First-principles data

[DFT-HSE06] InGaAlSb3 (#6): density of states within about 0.4 eV of the Fermi level = 0.358 states/eV per atom
[DFT-r2SCAN] TiCoRhSi (#65), -1% biaxial strain in the (001) plane: density of states within about 0.4 eV of the Fermi level = 0.615 states/eV per atom, energy relative to the unstrained cell = 3.899 meV/atom, mean in-plane stress, positive in tension = -4.757 GPa
[BEEF-vdW] Ir4Fe (C2/m), at 8 GPa: density of states within about 0.4 eV of the Fermi level = 0.984 states/eV per atom, largest spin moment on one atom = 2.258 μB
[TM] CrPd9Au2 (#139): density of states within about 0.4 eV of the Fermi level = 1.246 states/eV per atom, spin polarisation near the Fermi level = 20.35 %, largest spin moment on one atom = 3.091 μB
[DFT-r2SCAN] PtNiGe2 (#6), +1.2% biaxial strain in the (100) plane: density of states within about 0.4 eV of the Fermi level = 0.296 states/eV per atom, energy relative to the unstrained cell = 2.907 meV/atom, mean in-plane stress, positive in tension = 2.636 GPa
[DFT-r2SCAN] ZrMo3V2N6 (#156): density of states within about 0.4 eV of the Fermi level = 0.440 states/eV per atom
[DFT-r2SCAN] Sc2HfZr3Zn6 (#107), +1% biaxial strain in the (001) plane: density of states within about 0.4 eV of the Fermi level = 0.652 states/eV per atom, energy relative to the unstrained cell = 0.872 meV/atom, mean in-plane stress, positive in tension = 0.835 GPa
[DFT (LDA)] In7PBi4Sb2 (#160): density of states within about 0.4 eV of the Fermi level = 0.122 states/eV per atom
[DFT-HSE06] Ti5Co2 (C2/c), -1% uniaxial strain along [010] (remark: doubtful: the average over energy may be far from the value at the Fermi level itself, and can even change the other way): density of states within about 0.4 eV of the Fermi level = 0.439 states/eV per atom
[TASK] Ge5Te6 (#166), -1% biaxial strain in the (0001) plane: density of states within about 0.4 eV of the Fermi level = 0.400 states/eV per atom
[r2SCAN+rVV10] Pt2Ni9Ge (#139), I4/mmm order with 56% unlike pairs: density of states within about 0.4 eV of the Fermi level = 0.949 states/eV per atom, spin polarisation near the Fermi level = -56.74 %, largest spin moment on one atom = 0.807 μB
[DFT-PBEsol] Ag12Al5Ga (P-62m): density of states within about 0.4 eV of the Fermi level = 0.270 states/eV per atom
[TASK] Sc2RuAu (#123): density of states within about 0.4 eV of the Fermi level = 0.474 states/eV per atom
[DFT-PBEsol] Zr5BSn3 (P63/mcm): density of states within about 0.4 eV of the Fermi level = 0.587 states/eV per atom
[SOGGA11] Zr4NiPd3Bi4 (Fmm2): density of states within about 0.4 eV of the Fermi level = 0.720 states/eV per atom
[WC] Ta5WRu6 (#71): density of states within about 0.4 eV of the Fermi level = 0.547 states/eV per atom
[r2SCAN+rVV10] Nb2WMoSe8 (#25): density of states within about 0.4 eV of the Fermi level = 0.394 states/eV per atom
[DFT-r2SCAN] ZrTa5B6 (C2/m), -1% biaxial strain in the (001) plane: density of states within about 0.4 eV of the Fermi level = 0.188 states/eV per atom, energy relative to the unstrained cell = 4.095 meV/atom, mean in-plane stress, positive in tension = -5.244 GPa
[r2SCAN+SOC] Au9CuAg2 (#65): density of states within about 0.4 eV of the Fermi level = 0.271 states/eV per atom
[HSEsol] CaVS3 (#62): density of states within about 0.4 eV of the Fermi level = 0.115 states/eV per atom, spin polarisation near the Fermi level = 76.52 %, largest spin moment on one atom = 1.143 μB
[rVV10] TaW3Se5Te3 (P3m1): density of states within about 0.4 eV of the Fermi level = 0.517 states/eV per atom, shear modulus (Hill average) = 21.25 GPa, Young's modulus (Hill average) = 54.55 GPa, elastic constant C11 = 116.0 GPa, elastic constant C12 = 8.73 GPa, elastic constant C13 = 26.39 GPa
[DFT-r2SCAN] AgZr3C2 (#194): density of states within about 0.4 eV of the Fermi level = 0.531 states/eV per atom
[optPBE-vdW] InGa6N4As3 (R3m): density of states within about 0.4 eV of the Fermi level = 0.107 states/eV per atom
[rev-vdW-DF2] TaW3Se8 (#187), +2% uniaxial strain along [11-20], other dimensions held: density of states within about 0.4 eV of the Fermi level = 0.221 states/eV per atom, energy relative to the unstrained cell = 4.272 meV/atom, uniaxial stress, positive in tension = 3.318 GPa